CaY3Mn4O12 (space group #6), at 300 K by r2SCAN+U (remark: metallic, and in good metals electrons carry most of the heat; the lattice part leaves out scattering by electrons, so may be too high) → lattice thermal conductivity along the a axis 4.8 W m⁻¹ K⁻¹, κL along b 5.3 W m⁻¹ K⁻¹, lattice thermal conductivity along [001] 4.4 W m⁻¹ K⁻¹
Cu4NiSi2S7 (space group #1) by r2SCAN meta-GGA → shortest Si–S distance 2.11 Å, shortest Ni–S distance 2.25 Å, shortest Cu–S distance 2.26 Å
NbNiB2 (space group #62) by r2SCAN meta-GGA → vibrational contribution to the free energy at 50 K 75 meV atom⁻¹, vibrational contribution to the free energy at 100 K 74 meV atom⁻¹, vibrational contribution to the free energy at 200 K 68 meV atom⁻¹, vibrational contribution to the free energy at 298 K 55 meV atom⁻¹, vibrational contribution to the free energy at 600 K -20 meV atom⁻¹, vibrational contribution to the free energy at 1000 K -173 meV atom⁻¹
MgSn2O3 (space group #62), at 600 K by r2SCAN meta-GGA → phonon frequency below which 50% of the heat is carried for a grain size of 100 nm 62 cm⁻¹, phonon frequency below which 90% of the heat is carried for a grain size of 100 nm 153 cm⁻¹
Sr2ZnSbP (space group #11), at 300 K by r2SCAN+rVV10 → third-order anharmonic force in classically sampled thermal configurations as a percent of the harmonic force 21, percentage share of four-phonon interactions in the scattering of heat-conducting phonons 11, Wigner coherence term as a percentage of total κL 4
Na2HgO2 (space group I4/mmm) by r2SCAN meta-GGA → E_hull 0.0 meV atom⁻¹, cohesive energy of the solid 2.87 eV/atom, volumetric mass density 6.06 g/cm^3, E_form (SOC) -1.221 eV/atom
Sr3Cu2Sc2O5S2 (space group #139) by HSE06 hybrid DFT → optical permittivity ε_opt 4.73, refr. index 2.17, linear birefringence 0.103, reflectivity below the band gap 0.137, optical polarizability 28.4 Å³ per formula unit
anti-PbCl2-type cesium selenide by r2SCAN+rVV10 → rms vibrational amplitude of cesium along a single axis at T = 298 K 0.194 Å, rms vibrational amplitude of selenium along a single axis at T = 298 K 0.183 Å
Mg3Zr2TiN6 (space group C2/m), electrons by HSE06 with spin–orbit coupling → maximum S²σ/τ at 300 K 11 ×10¹⁰ W/(m K² s), maximum S²σ/τ at 600 K 31 ×10¹⁰ W/(m K² s), maximum S²σ/τ at 900 K 53 ×10¹⁰ W/(m K² s)
NaLiS (space group #129), negative charge carriers (e⁻) by HSE06 with spin–orbit coupling → maximum S²σ/τ at 300 K 2.3 ×10¹⁰ W/(m K² s), maximum S²σ/τ at 600 K 6.4 ×10¹⁰ W/(m K² s), maximum S²σ/τ at 900 K 14 ×10¹⁰ W/(m K² s)
Li2TaNbO6 (space group #146), O 1s core level, reference: IrO2, in space group 136 by r2SCAN meta-GGA → core-electron binding energy (CEBE) measured from the VB top 527.60 eV, XPS binding energy shift -2.40 eV, core-level binding energy shift due to initial-state effects -3.84 eV, screening correction to the initial-state core-level shift 1.44 eV
zinc selenide (space group #160) by r2SCAN meta-GGA (remark: signs depend on the cell's orientation) → Pockels tensor component r33 (electronic part) -2.47 pm/V, Pockels tensor component r13 (electronic part) 1.06 pm/V, Pockels tensor component r51 (electronic part) 1.05 pm/V, Pockels tensor component r22 (electronic part) -0.37 pm/V